## CaCuO₈W₂ (P1̄), neutral Cu-on-W antisite, pure-element reservoirs, 36-atom supercell
r²SCAN+D3(BJ)-ATM results
remark: doubtful: it includes the strain energy of another functional's geometry
formation energy E_f: 11.2 eV

## Ti3TaNb (C2/m)
PBEsol results
bulk elastic modulus: 139 GPa

## YMn4Si2 (Cmmm), (110) surface, 14.7 Å film
SevenNet-l3i5 (machine-learned potential) results
E_surf: 1.9 J m-2

## AlLaO₆W (P312), (112̄0) facet, t_film = 7.6 Å
HISS+SOC results
conduction band minimum below the vacuum level: 3.3 eV

## O₆SbScSr₂, slab cut parallel to the (010) plane, ~11 Å thick, outermost O replaced by S
HSE06 results
theoretical energy gap: 2.2 eV

## NiSc₃Zn₂ (P4/mmm), (110) facet, t_film = 6.8 Å
PBEsol results
D(E) averaged from about 0.2 eV below to about 0.2 eV above EF: 1.058 states/eV per atom

## As₂Ga₇P₂Sb₃ (Cm), neutral Ga-on-Sb antisite (site 2 of 3), pure-element reservoirs, 28-atom supercell
PBEsol+D3(BJ) results
remark: doubtful: it includes the strain energy of another functional's geometry
formation energy E_f: 1.1 eV

## Au₂Ba₆PPt (R3), neutral Au vacancy (site 2 of 2), 40-site supercell
SG4 results
D(E) averaged from about 0.4 eV below to about 0.4 eV above EF: 0.792 states/eV per atom